LDA gives Pb2MgSe2Te (P-3m1) (+2.4% uniaxial strain along [0001], other dimensions held) a hole mass (harmonic mean over directions) of 0.228 m_e.

GLLB-SC gives tetragonal RbAgO (I4/mmm, #139) (-1.5% biaxial strain in the (100) plane) (remark: doubtful) a hole mass (harmonic mean over directions) of 4.151 m_e.

LDA gives 8H-zinc sulfide (at 4 GPa) a hole mass (harmonic mean over directions) of 0.405 m_e. Measurements on ZnS (phase not stated) at ambient pressure find a hole mass of 0.57 m_e (average weighted mass).

r²SCAN+D3(BJ) gives matlockite-type CaFI (P4/nmm, #129) a hole mass (harmonic mean over directions) of 0.833 m_e.

revPBE gives orthorhombic Ga2AlAs3 (Imm2, #44) a hole mass (harmonic mean over directions) of 0.145 m_e.

r2SCAN gives cubic Rb2KInF6 (+1.2% biaxial strain in the (001) plane) a hole mass (harmonic mean over directions) of 2.336 m_e, an energy relative to the unstrained cell of 0.995 meV/atom and a mean in-plane stress, positive in tension of 1.092 GPa.

PBE predicts that monoclinic Ge3Si3N8 (Pm, #6) (+1% uniaxial strain along [001]) (remark: doubtful) has a hole mass (harmonic mean over directions) of 1.377 m_e.

PBE gives orthorhombic AgAsF4 (Cmmm, #65) (remark: doubtful) a hole mass (harmonic mean over directions) of 1.096 m_e.

PBE gives rhombohedral Li4AgCl5 (R-3m, #166) (+2% uniaxial strain along [11-20]) (remark: doubtful) a hole mass (harmonic mean over directions) of 2.829 m_e.

r2SCAN gives monoclinic YSc2Al3N6 (C2/m, #12) (+2% biaxial strain in the (001) plane) a hole mass (harmonic mean over directions) of 0.477 m_e.

PBEsol predicts that orthorhombic potassium zirconate (Pnma, #62) (+2.25% shear strain between [001] and [010]) has a hole mass (harmonic mean over directions) of 2.321 m_e, an energy relative to the unstrained cell of 0.540 meV/atom and a shear stress of 0.440 GPa.

PBE predicts that Al2CS (R3m) (-2.4% biaxial strain in the (0001) plane) (remark: doubtful) has a hole mass (harmonic mean over directions) of 0.504 m_e.

PBEsol gives rhombohedral Bi2FeGaO6 (R3, #146) (remark: doubtful) a hole mass (harmonic mean over directions) of 2.118 m_e.

PBEsol gives spinel manganese gallate (remark: doubtful) a hole mass (harmonic mean over directions) of 3.742 m_e.

PBEsol gives tetragonal Cd5S4Te (I-4m2, #119) (on the lattice of Hg5S4Te) (remark: doubtful) a hole mass (harmonic mean over directions) of 0.565 m_e.

PBE predicts that RbLiTa2O6 (Amm2) (-2% biaxial strain in the (001) plane) (remark: doubtful) has a hole mass (harmonic mean over directions) of 1.775 m_e.

WC predicts that Sr2ZrSnO6 (Pmm2) (remark: doubtful) has a hole mass (harmonic mean over directions) of 1.361 m_e.

r²SCAN+SOC predicts that orthorhombic ε-gallium oxide (remark: doubtful) has a hole mass (harmonic mean over directions) of 1.820 m_e.

RPBE gives tetragonal Sr3Hf2SnO9 (P4/mmm, #123) (+3.6% shear strain between [110] and [001]) a hole mass (harmonic mean over directions) of 1.377 m_e.

LDA gives In3Ga2AlP6 (Cm) (+0.75% biaxial strain in the (001) plane) a hole mass (harmonic mean over directions) of 0.200 m_e, an energy relative to the unstrained cell of 0.896 meV/atom and a mean in-plane stress, positive in tension of 0.896 GPa.

PBEsol predicts that tetragonal In2GaP3 (I-4m2, #119) has a hole mass (harmonic mean over directions) of 0.144 m_e.

SCAN gives LiFeC2O6 (R32) (remark: doubtful) a hole mass (harmonic mean over directions) of 2.875 m_e.

r²SCAN+rVV10 predicts that orthorhombic Ba3Ti2O7 (Fmm2, #42) (+1% biaxial strain in the (001) plane) (remark: doubtful) has a hole mass (harmonic mean over directions) of 1.465 m_e.

r2SCAN gives orthorhombic K2SbNbO6 (Pmm2, #25) (-1% biaxial strain in the (100) plane) a hole mass (harmonic mean over directions) of 1.207 m_e.

r2SCAN predicts that orthorhombic WMo3Te8 (Imm2, #44) (remark: doubtful) has a hole mass (harmonic mean over directions) of 1.356 m_e.

PBE predicts that tetragonal Cs2PbGeI6 (P4/mmm, #123) has a hole mass (harmonic mean over directions) of 0.117 m_e.

PBEsol gives orthorhombic InAlPAs (Pmm2, #25) (-1% uniaxial strain along [100]) a hole mass (harmonic mean over directions) of 0.177 m_e, an energy relative to the unstrained cell of 0.735 meV/atom and a uniaxial stress, positive in tension of -0.972 GPa.

PBEsol gives monoclinic InScAl2N4 (Pm, #6) (on the lattice of InGaAl2N4) (remark: doubtful) a hole mass (harmonic mean over directions) of 1.630 m_e.

PBEsol gives rhombohedral ScIn3O6 (R3, #146) (remark: doubtful) a hole mass (harmonic mean over directions) of 1.899 m_e.

rev-vdW-DF2 gives trigonal CdBi4Te7 (P-3m1, #164) (remark: doubtful: the gap is so narrow that the bands may be inverted) a hole mass (harmonic mean over directions) of 0.160 m_e.

GLLB-SC gives ScYAl2O6 (P-3m1) a hole mass (harmonic mean over directions) of 1.530 m_e.

optB86b-vdW predicts that In3AlO6 (R3) has a hole mass (harmonic mean over directions) of 2.683 m_e.